Computed values

reaction H2* + Br* → HBr* + H* on Si-terminated hexagonal MoSi2(10-11) | optB88-vdW//rev-vdW-DF2 (remark: not checked against measurements; the surface itself rearranges) | ΔrE for separately adsorbed species 0.81 eV
α-AlF3(01-12) with one added AlF3 unit, reaction Al(NH3)* + 3 F* → AlF3(NH3)(g) at the added Al atom (originally bonded to 5 F), 1.92 nm² cell | HSE06-D3(BJ)//r²SCAN+rVV10 (remark: not checked against measurements; a state may be metastable) | desorption energy (E_des) of the etch product 2.47 eV
amorphous In-Ga-Zn-O (In:Ga:Zn = 4:2:3), In atom (with a share of the trapped electrons; neighbours O at 2.17, 2.25, 2.28 and 2.53 Å; nearest metal In at 3.10 Å; 3.25 Å from the defect) at an O vacancy (charge 0; the missing O was bonded to 2 In and 2 Zn; nearest metals In at 2.1 Å, Zn at 2.1 Å, Zn at 2.6 Å, In at 3.2 Å and In at 3.5 Å) | LAK ΔSCF on r²SCAN geometries (remark: not checked against measurements; a learned potential made the glass; it may ionize in a larger cell; includes a lasting rearrangement of the glass) | In 3d core-level binding energy shift relative to the In average in the defect-free film -0.27 eV
single Hf atom on free-standing ML 1H-TaS2 with one empty S column, at the relaxed adatom position | rev-vdW-DF2 | net Bader charge of Hf 1.13 e | local magnetic moment on the Hf atom from Hirshfeld partitioning 0.00 μ_B | net magnetic moment (spin) 0 μ_B | minimum Hf–S separation 2.41 Å | minimum Hf–Ta separation 2.78 Å
an adlayer of atomic N on Si-terminated HfSi(210) (axes b < c < a), 1.07 nm² cell | rev-vdW-DF2 (remark: the surface itself rearranges; at best metastable in rev-vdW-DF2; lies above a mixture of thinner and denser layers in rev-vdW-DF2) | WF at 12.2 per nm² 4.85 eV | average Bader charge per adsorbate at a coverage of 12.2 nm⁻² -1.90 e | WF at 13.1 per nm² 4.35 eV | average Bader charge per adsorbate at a coverage of 13.1 nm⁻² -1.94 e
amorphous Al2O3 film on amorphous InGa3Zn2O8, O vacancy with added 2 H (charge +4; 0.7 Å into the amorphous InGa3Zn2O8 from the interface; nearest its centre are O at 1.4 Å, Ga at 1.8 Å and O at 1.9 Å) in a stack | PBEsol on HSE06 geometries (remark: atoms' shifts narrowly missed their lab check; one small model of the interface; includes a wider rearrangement of the stack; the passivant doesn't stay bonded at the defect) | initial-state O 1s binding energy shift due to the defect, for a single atom 3.1 Å from the defect centre 2.40 eV | initial-state In 3d binding energy shift due to the defect, for a single atom 3.1 Å from the defect centre 0.92 eV | initial-state Al 2p binding energy shift due to the defect, for a single atom 3.3 Å from the defect centre 0.93 eV | initial-state Ga 2p binding energy shift due to the defect, for a single atom 3.4 Å from the defect centre 0.91 eV | initial-state Ga 2p binding energy shift due to the defect, for a single atom 3.5 Å from the defect centre 1.13 eV | initial-state Al 2p binding energy shift due to the defect, for a single atom 3.6 Å from the defect centre 1.47 eV
bond cleavage in Mo(NH2)I3* yielding Mo(NH2)I2* and I* on the Mo/N-terminated (001) facet of β-phase Mo2N | optB88-vdW//rev-vdW-DF2 (remark: the same calculation in rev-vdW-DF2 missed its lab check; the program warned about an electronic state; close to its periodic image, so may depend on the cell's size; further bonds break past the saddle) | barrier height from the adsorbed reactant to the transition state 0.23 eV
Ge–Ge bond cleavage in GeH(GeH3)(SiH3)-GeH3 (SiGe cluster model) by H2O in aqueous solution, direct pathway with no adduct intermediate, in pure water, 3 extra water molecules treated explicitly | PBE0-D3(BJ)/SMD//B3LYP-D4 (remark: this method missed its lab check; the change with temperature is unreliable; a lower path may exist; ωB97M-V's barriers for Ge and SiGe are far above those from measured etch rates) | log10 of the pseudo-first-order Eyring rate constant per bond in s⁻¹ at 80 °C in pure water -14.8 | log10 of the pseudo-first-order Eyring rate constant per bond in s⁻¹ at 160 °C in pure water -10.8
O_i point defect near the interface of a-HfO2 on a-In3GaZn2O8, 0.9 Å into the amorphous HfO2 from interface 1, bonded to 2 Hf + 1 O at charge +1, bonded to 1 Hf + 1 In + 1 Zn at charge -2 | DFT-HSE06 (remark: one site in one model; this method missed its lab check) | (0/-2) charge transition level above the VBM of amorphous HfO2 2.02 eV | Ec − E(0/-2), amorphous HfO2 3.53 eV
extra Si atom adsorbed on the terminating Si layer of MnP-type NiSi(101), surface atoms displaced to the lowest-energy structure found in the as-cut cell | DFT-PBEsol (remark: the same calculation in r2SCAN missed its lab check on pure metals' adatoms; a lower path may exist; this form of the face wouldn't be stable in equilibrium) | migration barrier across [010] 0.98 eV
Cl on O's site in amorphous In-Ga oxide (In:Ga = 3:1), at an O site originally bonded to Ga at 1.81 Å, Ga at 1.99 Å, In at 2.10 Å | HSE06 (relaxed in HSE06) (remark: a learned potential made the glass; not checked against measurements; one site in one model; the ion has left its site, so it's more like an interstitial near a neutral vacancy) | transition level (-/+) below Ec -0.45 eV
reaction Ru(C6H6)(tmm)(g) + 2 (CH3)3CNH2(g) → Ru(s) + 8 C2H4(g) + 2 HCN(g), tmm: trimethylenemethane | rev-vdW-DF2 (remark: this method missed its lab check, putting depositions too far uphill) | electronic contribution to the reaction energy 7.81 eV | reaction free energy ΔG(T = 200 °C, pi = 1 bar for each gas) 1.47 eV | reaction free energy ΔG(T = 300 °C, pi = 1 bar for each gas) 0.30 eV | reaction free energy ΔG(T = 400 °C, pi = 1 bar for each gas) -0.85 eV
N at the coincidence interface of Ir(111) with bcc Ta(110), most stable interstitial site, one solute atom per 0.77 nm², matched at 6:5 surface cells, rotated by 19.5°, Ta strained by 0.8% and -1.3% | DFT-r2SCAN (remark: not checked against measurements; an idealized interface, with no sites tried inside the Ta) | segregation energy with respect to the interstitial solute in bulk Ir (negative if bound) -4.91 eV
molecule of H2 occupying an interstice in an amorphous oxide of In and Zn in the atomic ratio 1:1 | HISS (remark: a learned potential made the glass; not checked against measurements) | σ of the lowest single-step Ea over void-adjacent sites (H2 → M–H + O–H, q = 0) 0.18 eV | SD of the minimum one-step H2 hopping barrier across sites bordering voids (charge state 0) 0.28 eV
gas-phase dissociative ionization e⁻ + TiCp(OH)2 → TiCp(OH) + OH⁺ + 2 e⁻ | r²SCAN-D4//ωB97X-D3(BJ) (remark: not checked against measurements) | 0 K thermochemical threshold energy 17.89 eV
theta-alumina in No. 12, H_i–F_O center, lowest-energy configuration for each charge state | DFT-r2SCAN (remark: not checked against measurements) | relaxation volume (charge state -2, electron reservoir at the VBM) 11.2 Å3 | relaxation volume in charge state -2 with the Fermi level at the conduction band minimum -3.2 Å3 | dE_f/dε_∥ ((001) biaxial strain, tension positive, charge state -2, EF = E_VBM) -199 meV/% | strain derivative of the defect formation energy under uniaxial tension along [100], charge state -2, Fermi level at the VBM -75 meV/%
gaseous InMeBr, name: bromo(methyl)indium | B2GP-PLYP-D3(BJ)//ωB97X-D3(BJ) (remark: not checked against measurements) | vertical ionization potential 7.78 eV | adiabatic ionization energy 6.81 eV | VEA 1.68 eV | electron affinity (adiabatic) 2.15 eV | E(neutral) − E(anion) at the anion's equilibrium geometry 2.41 eV
Si in Fd-3m, recoiling Si atom, bonded to 4 Si, 144-atom cell at 0 K, kicked about 3° off [211], 22° from pointing at a bonded neighbour, on a line that passes 0.9 Å from the Si atom 2.2 Å ahead | r²SCAN molecular dynamics | max. PKA displacement (E_PKA = 17.2 eV) 3.01 Å
free-standing (100) slab of monoclinic (P21/c) ZrO2 with 6 cation layers, 3 H2O(ads) per side per cell, cell area 28 Å² | r²SCAN+rVV10 (remark: this method missed its lab check) | surface formation energy (mean of both faces, relative to the crystal and free H2O at 0 K) -0.47 J/m2 | total-energy change on adsorption per H2O added to the pristine slab (negative if stabilizing) -1.392 eV
gaseous BBr2(SH), name: dibromo(sulfanyl)borane | binary-encounter-Bethe (BEB) theory on Hartree-Fock orbitals with an ωB97M-V threshold (remark: not checked against measurements) | k_ion (Maxwellian electrons, kBT = 2 eV) 3.2e-16 m³/s | k_ion (Maxwellian electrons, kBT = 3 eV) 2.9e-15 m³/s | k_ion (Maxwellian electrons, kBT = 5 eV) 1.9e-14 m³/s | k_ion (Maxwellian electrons, kBT = 10 eV) 9.8e-14 m³/s
o-HfO2 (Pca2₁, polar) with 3.12% of O sites vacant and uncompensated, (111) film, ε_biaxial = 0%, Hf32O62 per cell | r²SCAN+rVV10 | average volume per cation 32.94 Å3 | average anion off-centring along the polar direction, relative to the fluorite sites 0.302 Å | average in-plane stress (positive = tensile, negative = compressive) -0.1 GPa
hydroxylated hexagonal La2O3(0001), with 10.0 OH per nm², C atom (in C6H16HfN2; bonded to 2 H, N and C; one of 2 alike) of the adsorbed product of the step O-H* + O-Hf(NEtMe)3* → (O)2Hf(NEtMe)2* + HNEtMe (earlier: Hf(NEtMe)4 binds at O-H and loses NEtMe as HNEtMe), coverage 0.83 per nm² | r²SCAN ΔSCF on r²SCAN+rVV10 geometries (remark: not checked against measurements; one of several forms of this termination; the surface is metastable, as it has a lower form; the product may have lower forms) | initial-state part of the C 1s shift (relative to C bonded to 2 H, N and C in gaseous Hf(NEtMe)4) -0.80 eV
product-side complex on the gas-phase ligand-exchange pathway from PtCl2(CO)2 + AlH3 to PtHCl(CO)2 + AlH2Cl, multiplicity = 1 | ωB97X-D3(BJ) | relative entropy at 298 K and 1 bar (vs. separated reactants) -127.1 J/(mol K) | internuclear distance R(Pt–Al) of the additional bond between the two reactant fragments 2.69 Å | Pt-Al MBO (additional reactant–reactant bond) 0.36 | q_Hirshfeld (first reactant fragment) 0.04 e
an isolated pair of neutral F and Rb atoms, lowest electronic state found, classical scattering by the repulsive part of the potential, F striking Rb at rest, by laboratory energy | scalar-relativistic r²SCAN (remark: not checked against measurements) | nuclear stopping cross section at 122 eV 100 eV Å² | nuclear stopping cross section at 367 eV 181 eV Å² | nuclear stopping cross section at 1222 eV 295 eV Å² | nuclear stopping cross section at 3667 eV 396 eV Å²
germanium dangling bond with three silicon neighbors near the interface between SiO2 and relaxed Si0.75Ge0.25(001), 0.5 Å into the Si0.75Ge0.25 from interface 2, total charge +1, reaction: Ge-H + H in a bond of the channel → bare Ge + H2 | DFT-r2SCAN (remark: one path at one site in one model; the reactants have a lower arrangement; only H's modes are counted; the same calculation in HSE06 missed its lab check) | ZPE(TS) − ZPE(initial state), H isotope -0.062 eV | ZPE(TS) − ZPE(initial state), D isotope -0.044 eV | change in reverse barrier height due to zero-point energy, H case 0.005 eV | ΔZPE of the reverse barrier with deuterium 0.004 eV | zero-point energy correction to the reaction energy, with hydrogen -0.068 eV | difference in zero-point energy between products and reactants, with deuterium -0.048 eV
regular indium-oxygen bond near the interface of amorphous Al2O3 on amorphous In3GaZn2O8, 1.7 Å into the amorphous In3GaZn2O8 from interface 1, total charge 0, reaction: In-O + H2 → In-H + H-O | RPBE + transition-state theory with a kT/h prefactor (remark: one path at one site in one model; may include a change elsewhere in the stack; no saddle lies above both ends; not checked against measurements) | order of magnitude, log10(k/s⁻¹), of the forward rate with zero-point vibrational energy correction at 125 °C 6.2 | order of magnitude, log10(k/s⁻¹), of the forward rate with zero-point vibrational energy correction at 400 °C 9.1
gas-phase reaction SnH3Ph → SnH3 + Ph | r²SCAN-D4//PBE0-D3(BJ) (remark: not checked against measurements) | DH_298 (bond dissociation enthalpy) 292.9 kJ/mol
Co interstitial in a-HfSiO4, q = -1 e, Fermi level in mid-gap, arithmetic mean over the global-minimum sites of the cells | DFT-r2SCAN (remark: not checked against measurements; a learned potential made the glass) | solution energy with respect to elemental bulk Co 3.66 eV | solution energy with a gas-phase Co atom as reference -0.97 eV
EtI adsorbed on amorphous SiO2 with 2.1 OSiMe3 and 2.1 OH per nm², intact molecule, surface coverage 0.69 nm^-2 | r²SCAN+rVV10 (remark: not checked against measurements; distant slab atoms move, so it may depend on the cell's size; one small patch, and a learned potential made the glass; the surface is metastable, as it has a lower form) | binding energy to the surface (negative if bound) -0.48 eV
clean (0001) surface of ruthenium in comparison with amorphous HfO2 bearing 6.7 OH per square nanometer, initial uptake of tetrakis(dimethylamido)hafnium after the inhibitor butanal (100 Pa; a full layer wherever it stays), precursor partial pressure 10 Pa | transition-state theory on r²SCAN+rVV10 (no better than guessing on published processes) (remark: this method missed its lab check on sticking probabilities; first steps on ideal surfaces, not a film's selectivity; one patch of a glass that a learned potential made; this approach missed its lab check on selectivity; uptake on HfO2 is rough; uptake on Ru(0001) may be too high) | decadic logarithm of the uptake rate ratio r(Ru(0001))/r(HfO2) at 150 °C -15.7 | decadic logarithm of the uptake rate ratio r(Ru(0001))/r(HfO2) at 250 °C -14.8 | decadic logarithm of the uptake rate ratio r(Ru(0001))/r(HfO2) at 350 °C -14.1
underdense amorphous InGaZnO4 of density 5.53 g/cm³, Ga atom (bonded to 4 O; to 5 O without the defect; 2.48 Å from the defect) at an O vacancy (charge 0; the missing O was bonded to 2 In and 2 Ga; nearest metals Ga at 1.7 Å, In at 1.8 Å, In at 2.4 Å, Ga at 2.5 Å and In at 3.3 Å) | HSE06 on r²SCAN geometries (remark: such values missed their lab check; a learned potential made the glass) | gallium-71 quadrupolar coupling C_Q 14.5 MHz
gas-phase dissociation SeH(iPr) → SeH + iPr | PBE0-D3(BJ)//ωB97X-D3(BJ) (remark: not checked against measurements) | bond dissociation energy at 0 K 2.50 eV